crystal & symmetry & system & functional & remark & e²qQ/h for ⁶⁹Ga [MHz] & net spin within the atom's Voronoi cell [electrons] \\
\hline
wurtzite GaN & P63mc & F on N's site next to Zn on Ga's site, charge 0, spin 1/2, about C1 symmetry, nucleus: Ga with 4 N at 1.94 to 1.95 Å, 3.16 Å from the atom with the most spin & PBEsol on HSE06 geometries & this charge is never the stable one & -3.19 & 0.011 \\